| Compound | Space group | System | Functional | Remark | Result |
|---|---|---|---|---|---|
| gas-phase protolysis Ru(CH3)Cp(CO)2 + HI → RuCpI(CO)2 + CH4 | - | - | ωB97X-D3(BJ) | - | entropy change from separated reactants to the transition state on the singlet potential energy surface at 298 K and 1 bar -140.4 J/(mol K); change in zero-point energy on going from the free reactants to the singlet transition state -1.0 kJ/mol |
| m-hafnia | - | complex of an oxygen monovacancy and silicon at the hafnium position, charge +1, spin 1/2, on the O site with 3 Hf at a mean 2.08 Å, about C1 symmetry, nucleus: Hf with 7 O at 2.02 to 2.36 Å, 3.46 Å from the atom with the most spin | PBEsol on HSE06 geometries | this charge is never the stable one | atomic spin population (Voronoi partitioning) 0.005 electrons |
| amorphous Al2O3 with 7.2 OH/nm² | - | reaction O-[C3H9Si]* + GaMe3 → O-GaMe2* + [C3H9Si]Me (GaMe3 = trimethylgallium) at a full inhibitor layer of (dimethylamino)trimethylsilane (bound by SiMe3(NMe2) + H* → SiC3H9* + C2H7N; 2.7 per nm²), less one molecule per cell,, lateral cell area 1.11 nm², under 10 Pa of gas | transition-state theory on rev-vdW-DF2//r2SCAN+rVV10 | not checked against measurements; an unconfirmed saddle; one patch of a glass that a learned potential made; the slab has a lower form; with estimated vibrations | log10 of the first-order rate constant for reaction of the adsorbed species, in s⁻¹, at 250 °C -8.4 |
| reaction CoBr(CO)3(g) + e⁻ → Co(CO)3⁺(g) + Br(g) + 2e⁻ | - | - | r2SCAN-D4//ωB97X-D3(BJ) | not checked against measurements; a ground state's spin is unsure | thermodynamic threshold energy at 0 K 10.69 eV |
| the gas-phase reaction WO(NH2)4 → WO(NH2)3 + NH2 | - | - | a collision-limit estimate on ωB97M(2)//PBE0-D3(BJ) | not checked against measurements | log10 of an upper bound on the high-pressure rate constant in s⁻¹ at 200 °C -13.3; log10 of an upper bound on the high-pressure rate constant in s⁻¹ at 300 °C -7.6; log10 of an upper bound on the high-pressure rate constant in s⁻¹ at 400 °C -3.7 |
| α-cristobalite SiO2(101) with 4.9 single silanols per nm² | - | reaction O-H* + SiMe3(NHSiMe3) → O-SiMe3* + SiMe3(NH2) (first ligand exchange), 1.63 nm² cell | transition-state theory on HSE06-D3(BJ)//r2SCAN+rVV10 | r2SCAN+rVV10 missed its lab check on barriers | log10[k(100 °C)/s⁻¹], starting from the adsorbed state -0.3; log10[k(200 °C)/s⁻¹], starting from the adsorbed state 2.3; log10[k(300 °C)/s⁻¹], starting from the adsorbed state 4.0; log10[k(400 °C)/s⁻¹], starting from the adsorbed state 5.2 |
| gaseous Te(NH2)⁺ | - | triplet, cation of: amidotellurium | ωB97X-D3(BJ) | a ground state's spin is unsure | charge on the Te atom from Hirshfeld population analysis (HPA) 0.80 e; q_Hirshfeld(NH2 ligand) 0.20 e; spin population (Hirshfeld) of the tellurium atom 1.64; Hirshfeld spin on NH2 0.36 |
| the aqueous oxidation of the Si-Ge bond of Si(OH)3-GeH3 (a cluster model of SiGe) by H2O2 | - | 3 further explicit waters, etchant at 1 mol/L, multistep oxidation | ωB97M-V/SMD//B3LYP-D4 | this method missed its lab check | relative electronic energy of the pre-reactive complex (separated reactants set to zero) -43.7 kJ/mol; relative electronic energy of TS1 (Si–O formation and H transfer, separated reactants set to zero) 12.2 kJ/mol; electronic energy ΔE of the addition intermediate referenced to the free reactants 7.5 kJ/mol; electronic energy of the second transition state relative to the separated reactants (Ge-O forms, Si-Ge breaks, O-O breaks and 2 H transfers) 31.6 kJ/mol; electronic energy change from the isolated reactants to the product complex -522.8 kJ/mol |
| [Pd(SO4)(H2O)3](aq) | - | square planar, singlet, ligand bound by 1 sulfuryl O; ligand, in any protonation state: sulfate | B3LYP-D4/C-PCM with no outer waters | - | O–H bond length of the H with the most positive partial charge 0.975 angstrom; zero-point vibrational energy 246.5 kJ/mol; CN(Pd) 4 |
| dissociation of adsorbed Al(C2H5)2(CH3) into adsorbed Al(C2H5)(CH3) and C2H5 on the Al-terminated Al3Ta(110) surface | - | - | optB88-vdW//rev-vdW-DF2 | the same calculation in rev-vdW-DF2 missed its lab check | transition-state energy relative to the adsorbed reactant 0.23 eV; saddle-point energy with respect to the gaseous reactant -1.08 eV |
| gas-phase dissociative ionization e⁻ + Ge(NMe2)2 → Ge(NMe2) + NMe2⁺ + 2 e⁻ | - | - | B2GP-PLYP-D3(BJ)//ωB97X-D3(BJ) | not checked against measurements; a ground state's spin is unsure; the ion is taken intact, though it has a lower isomer | thermodynamic threshold energy at 0 K 11.74 eV |
| gaseous Zr(NMe2)3(StBu) | - | - | PBE0-D3(BJ) | - | dipole moment 2.44 D; HOMO energy level -5.95 eV; calculated frontier orbital energy gap 5.47 eV; zero-point energy (ZPE) 964.9 kJ/mol; entropy at 298 K and standard pressure 672 J/(mol K); calculated harmonic wavenumber of the strongest IR absorption band 2970 cm^-1 |
| free pair of neutral iron and tellurium atoms | - | lowest-lying state found, measured from the free-atom dissociation limit | scalar-relativistic MP2 | not checked against measurements; less sure, as one determinant describes the pair poorly | interaction energy at a separation of 1.1 Å 100.6 eV; interaction energy at a separation of 1.2 Å 63.74 eV |
| zinc-blende GaAs | F-43m | interstitial Li | hybrid DFT (HSE06) | a lower state may be missing; this method missed its lab check | most positive thermodynamically stable charge state 1 e; q_min (lowest stable charge state) 0.00 e |
| bare Pt(111) | - | one impact of a neutral 14.3 eV Xe atom, incident at 45° from the normal, on a line that passes 0.70 Å from Pt at the top and 1.57 Å from Pt at the top, slab at 0 K, depths below the host's highest atom, negative above it | r2SCAN molecular dynamics | one trajectory, not a mean | projectile dNN (t = 90.5 fs) 1.97 angstrom; projectile dNN (t = 94.6 fs) 1.96 angstrom; projectile dNN (t = 141.6 fs) 2.91 angstrom; projectile dNN (t = 187.1 fs) 3.37 angstrom; projectile dNN (t = 209.8 fs) 3.74 angstrom; projectile dNN (t = 255.5 fs) 4.70 angstrom |
| low-density amorphous structure of InGaZnO4 at 4.75 grams per cubic centimetre | - | In atom (bonded to 5 O; 3.85 Å from the defect) at an O vacancy holding one H (charge +1; as H on metal; the missing O was bonded to 2 Ga and 1 Zn; nearest metals Zn at 2.0 Å, Ga at 2.5 Å, Ga at 3.3 Å, In at 3.6 Å and In at 3.7 Å) | DFT (r2SCAN) | such values missed their lab check, which had only other elements; a learned potential made the glass; includes a lasting rearrangement of the glass | ¹¹⁵In NQCC (C_Q) 209 MHz; EFG tensor asymmetry 0.80 |
| OC(O)C(O)O(ads) → OC(O)CO(ads) + O(ads) on the Cu(111) surface | - | - | RPBE//rev-vdW-DF2 | not checked against measurements | ΔE_rxn (species adsorbed separately) 0.97 eV |
| Mg-substituted InAs (F-43m, 3.7% Mg occupancy on the In site, 6.6×10²⁰ cm⁻³) | - | without spin-orbit coupling, r2SCAN+rVV10 cell size and shape kept as before doping, periodically spaced neutral dopants | DFT (r2SCAN) | not checked against measurements | EF depth below EV (undoped host in the RBA, same hole density p) 0.203 eV; D(EF) for rigid bands of the pure host at matched hole density 5e+21 per eV per cm³ |
| aqueous Si(OSiH3)2(OH)-OSiH3 + HF reaction (Si–O cleavage, SiO2 cluster model) | - | plus 3 explicit H2O, etchant conc. 1 M, proceeding associatively | ωB97M-V/SMD//B3LYP-D4 | this method missed its lab check | electronic energy change from the isolated reactants to the product complex -45.0 kJ/mol |
| aqueous equilibrium [SiO2(C2H3O2)(OH)]²⁻ + C2H4O2 + H2O ⇌ [Si(C2H3O2)2(OH)4]²⁻ | - | ligand, in any protonation state: acetate | ωB97M-V/SMD//B3LYP-D4 with no outer waters | not checked against measurements, and ωB97M-V/SMD's mean absolute error on binding constants is 8.1 log units | log Keq at 25 °C 4.3; ΔrG° at 25 °C -24.3 kJ/mol |
| Si(100)-(2×1), with one H on each dimer atom | - | (cyclopentadienyl)tris(dimethylamido)hafnium adsorbed, 1.18 nm² cell | optB88-vdW//r2SCAN+rVV10 | not checked against measurements | E_ads of the molecule (negative = bound) -0.87 eV |
| the reaction CH3NH* → CH3N* + H* on Si-terminated Mo3Si(110) | - | - | harmonic transition-state theory on RPBE//rev-vdW-DF2 | - | log10 k_fwd (s⁻¹) at 200 °C -0.4; log10 k_fwd (s⁻¹) at 300 °C 2.0; log10 k_fwd (s⁻¹) at 400 °C 3.7; log10 of the site-normalized backward rate constant in s⁻¹ at unit coverages, 300 °C 5.3 |
| RuAl | Pm-3m | free-standing 0.84 nm thick (110) film, 4 atomic layers | DFT (r2SCAN) | magnetic here, unlike the bulk, perhaps spuriously; functionals differ widely on its moments | g(EF), electronic density of states per atom at the Fermi level 0.756 states/(eV atom) |
| the reaction Al(CH3)(Cp)* → Al(Cp)* + CH3* on Al/Ir-terminated IrAl(110) | - | - | harmonic transition-state theory on r2SCAN+rVV10//rev-vdW-DF2 | the same calculation in rev-vdW-DF2 missed its lab check on barriers | log10 k_fwd (s⁻¹) at 200 °C -5.4; log10 k_fwd (s⁻¹) at 300 °C -2.3; log10 k_fwd (s⁻¹) at 400 °C 0.0; log10 of the site-normalized backward rate constant in s⁻¹ at unit coverages, 300 °C 1.6 |
| Ge DB backed by three Ge atoms near the Ge(001)/GeO2 interface | - | 1.5 Å into the Ge from interface 2, total charge 0, reaction: Ge-H → bare Ge + H in a nearby bond | RPBE + transition-state theory with a kT/h prefactor | one path at one site in one model; not checked against measurements | log10 of the zero-point-energy-corrected forward reaction frequency in Hz (s⁻¹) at 125 °C -7.7; log10 of the zero-point-energy-corrected forward reaction frequency in Hz (s⁻¹) at 400 °C 0.9; log10 of the ZPE-corrected reverse rate constant in s⁻¹ at 125 °C 7.1; log10 of the ZPE-corrected reverse rate constant in s⁻¹ at 400 °C 9.7 |
| TiAl3 | I4/mmm | B trapped at a vacancy of Al, the lowest of the inequivalent Al sites | PBEsol on rescaled r2SCAN geometries | not checked against measurements | log10 of the vacancy concentration per host atom required to trap 50% of the B at 100 °C -27.0; log10 of the vacancy concentration per host atom required to trap 50% of the B at 400 °C -15.5; log10 of the vacancy concentration per host atom required to trap 50% of the B at 800 °C -10.2 |
| Mo3Al | Pm-3n, cubic | F_{i} migration | DFT (r2SCAN) | not checked against measurements | activation barrier for 3D migration neglecting zero-point vibrational energy 0.42 eV; migration energy for three-dimensional diffusion including zero-point energy 0.40 eV |
| Si2* on γ-TiAl(110) with Al termination | - | - | rev-vdW-DF2 | - | d_min(Si–Al), adsorbate Si to surface Al 2.47 angstrom; d_min(Si–Ti), adsorbate Si to surface Ti 2.71 angstrom; internal Si-Si bond length of the adsorbate 2.39 angstrom |
| gaseous Sb(vinyl)3 | - | name: trivinylantimony | ωB97M-V//ωB97X-D3(BJ) | - | ΔE_relax (cation, neutral geometry → rearranged cation geometry) -1.88 eV |
| dissociation of adsorbed Co(CO)3(NO) into adsorbed Co(CO)2(NO) and CO on the Si-terminated CoSi2(111) surface | - | - | rev-vdW-DF2 | the saddle is mainly another motion than the bond's breaking; a reactant or product has no intact minimum | Co-C bond length in the transition state (breaking bond) 1.90 angstrom; abs(ν_imag) at the TS, rigid slab 54 cm^-1; Q_ads^TS (Bader, net) -0.32 e; zero-point energy correction to the forward activation energy -0.04 eV |
| gas-phase reaction Ru(EtCp)Et(CO)2 + NH3 → Ru(EtCp)(NH2)(CO)2 + C2H6 | - | - | r2SCAN-D4//PBE0-D3(BJ) | not checked against measurements | reaction enthalpy at 298 K 8.0 kJ/mol |
| Mo(NH2)I2(ads) on β-Mo2N(001) (Mo/N-term.) | - | - | optB88-vdW//rev-vdW-DF2 | the same calculation in rev-vdW-DF2 missed its lab check; the program warned about an electronic state | formation energy taking Mo(s), HI(g), NH3(g) and H2(g) as the reference states -4.73 eV |